## trigonal Ba8Hf3Ta4O24 (P-3m1)
r2SCAN results
net magnetic moment μ: 0.00 μ_B/atom

## orthorhombic LiBeGa3As4 (I222)
r2SCAN results
net magnetic moment μ: 0.00 μ_B/atom

## (NO2)8(IF6)(PF6)7 (Cmmm)
HSE06+D3 results
net magnetic moment μ: 0.00 μ_B/atom

## rhombohedral BiZnO3 (R3)
r2SCAN results
net magnetic moment μ: 0.00 μ_B/atom

## VW3C2 (Pc)
r2SCAN results
net magnetic moment μ: 0.00 μ_B/atom

## hexagonal YFeO3 (P63cm)
r2SCAN+U results
remark: the magnetic order is undecided
net magnetic moment μ: 0.00 μ_B/atom

## hexagonal Ca5CuV3O13 (P63/m)
r2SCAN results
net magnetic moment μ: 0.00 μ_B/atom

## Mo31Rh5Al4 (P4/mmm)
r2SCAN results
net magnetic moment μ: 0.00 μ_B/atom

## tetragonal Sr2TiVO6 (I4/mmm)
HSE06 results
net magnetic moment μ: 0.00 μ_B/atom

## rhombohedral VF5 (R3c)
r2SCAN+rVV10 results
net magnetic moment μ: 0.00 μ_B/atom

## W3Mo3Te8 (R3)
r2SCAN results
net magnetic moment μ: 0.00 μ_B/atom

## monoclinic CsPrPdO3 (C2/m)
HSE06 results
remark: 4f moments left out
net magnetic moment μ: 0.00 μ_B/atom

## orthorhombic W2MoSe3S3 (Cmc21)
r2SCAN+rVV10 results
net magnetic moment μ: 0.00 μ_B/atom

## trigonal Ti9O2N4 (P-3c1)
r2SCAN results
net magnetic moment μ: 0.00 μ_B/atom

## orthorhombic AcZrO2N (Pnma)
PBEsol results
net magnetic moment μ: 0.00 μ_B/atom

## monoclinic Ni3Cu2 (C2/m)
PBEsol results
remark: the magnetic order is undecided
net magnetic moment μ: 0.00 μ_B/atom

## rhombohedral MgHfTe3 (R-3)
r2SCAN+rVV10 results
net magnetic moment μ: 0.00 μ_B/atom

## MnFe5Si4 (C2/m)
r2SCAN results
net magnetic moment μ: 0.00 μ_B/atom

## trigonal Nb3C2S2 (P-3m1)
r2SCAN results
net magnetic moment μ: 0.00 μ_B/atom

## monoclinic PbLaBi10OSe8 (Cm)
r2SCAN+rVV10 results
net magnetic moment μ: 0.00 μ_B/atom

## triclinic K3AgMg4(AsO4)2(PO4)2·4H2O (P1)
HSE06 results
net magnetic moment μ: 0.00 μ_B/atom

## rhombohedral RuPt (R-3m)
r2SCAN results
remark: the magnetic order is undecided
net magnetic moment μ: 0.14 μ_B/atom

## triclinic LiC32O4N2H33 (P1)
r2SCAN+D4 results
net magnetic moment μ: 0.00 μ_B/atom

## tetragonal CsNi32Al22Te2 (P4/mmm)
r2SCAN results
net magnetic moment μ: 0.00 μ_B/atom

## rhombohedral Pb5Ru8O26 (R-3m)
r2SCAN results
net magnetic moment μ: 0.00 μ_B/atom

## monoclinic K3BiO (P21/m)
r2SCAN+rVV10 results
net magnetic moment μ: 0.00 μ_B/atom

## orthorhombic CaHgSe2 (Pnnm)
r2SCAN results
net magnetic moment μ: 0.00 μ_B/atom

## α-V3S
r2SCAN results
net magnetic moment μ: 0.00 μ_B/atom

## monoclinic CaO2 (C2/c)
r2SCAN+rVV10 results
net magnetic moment μ: 0.00 μ_B/atom

## tetragonal AgIn2AlSb2Te2 (P-4m2)
r2SCAN+rVV10 results
net magnetic moment μ: 0.00 μ_B/atom

## trigonal ReN2H (P3m1)
r2SCAN+rVV10 results
net magnetic moment μ: 0.00 μ_B/atom

## tetragonal V2CuAl5 (P4/mmm)
r2SCAN results
remark: the magnetic order is undecided
net magnetic moment μ: 0.24 μ_B/atom